DFT results

A S dopant on an As site (S(As)) in GaAlNAs (space group P3m1) (11.1% S) was studied in r2SCAN, where its density of electronic states g(E) within roughly 0.4 eV on either side of the Fermi level equals 0.073 states/eV per atom. TaRe (space group Cmmm) was studied in PBEsol, where its density of electronic states g(E) within roughly 0.4 eV on either side of the Fermi level equals 0.520 states/eV per atom. Within r2SCAN+rVV10, P substituting for Ge in Si4GeC3 (space group P-43m) (1 in 4) is found to have a density of electronic states g(E) within roughly 0.4 eV on either side of the Fermi level of 0.041 states/eV per atom. Within r2SCAN+D3(BJ), PdTa2S3Se3 (space group Cm) is found to have a density of electronic states g(E) within roughly 0.4 eV on either side of the Fermi level of 0.130 states/eV per atom. Within PBEsol, neutral Fe on the Mn site (Fe(Mn)) in MnFeNi6 (space group Fm-3m) (32-atom cell) is found to have a density of electronic states g(E) within roughly 0.4 eV on either side of the Fermi level of 0.797 states/eV per atom, a spin polarization near EF of -34.69 %, a total spin magnetic moment of the cell of 39.49 μ_B and a largest atomic spin magnetic moment of 3.110 μ_B. Within PBE, Ge substituting for Sn (site 2 of 2) in Ag5NiSn2 (space group Pmm2) (25% Ge) is found to have a density of electronic states g(E) within roughly 0.4 eV on either side of the Fermi level of 0.317 states/eV per atom. Within PBEsol, a Cu dopant on a Mn site (Cu(Mn)) in L12 Ni3Mn (space group Pm-3m) (1 in 8) is found to have a density of electronic states g(E) within roughly 0.4 eV on either side of the Fermi level of 1.122 states/eV per atom, a spin polarization near EF of 8.54 %, a total spin magnetic moment of the cell of 31.99 μ_B and a largest atomic spin magnetic moment of 3.007 μ_B. Within WC, a neutral Au vacancy (V(Au)) (next to 1 Au and 2 Sb) in La2Au3Sb (space group Pmm2) (under +1% of biaxial strain in the (001) plane (on the ordered crystal's own axes), 24-atom cell) is found to have a density of electronic states g(E) within roughly 0.4 eV on either side of the Fermi level of 0.647 states/eV per atom.